formula  symmetry  case  method  result
Cs2SiGeH6  Pm, monoclinic  in the Rb2SiGeH6 lattice  DFT (r2SCAN)  mean nearest-neighbour distance 1.846 Å; mean Cs-site bond distance (CN = 9) 3.016 Å
Al5P4Sb  Imm2, orthorhombic  in the Ga5P4Sb lattice  DFT (r2SCAN)  mean nearest-neighbour distance 2.387 Å; mean Al-site bond distance (CN = 4) 2.421 Å
AgGa3As2Se2  P-4m2  +2.4% biaxial strain in the (110) plane, other dimensions held  hybrid DFT (HSE06)  mean nearest-neighbour distance 2.516 Å; shortest Se nearest-neighbour distance 2.487 Å; distance from Se to its farthest first-shell neighbor 2.726 Å
KInCl3  R3  +1% biaxial strain in the (0001) plane, other dimensions held  DFT (r2SCAN)  mean nearest-neighbour distance 2.721 Å; shortest Cl nearest-neighbour distance 2.528 Å; distance from Cl to its farthest first-shell neighbor 2.572 Å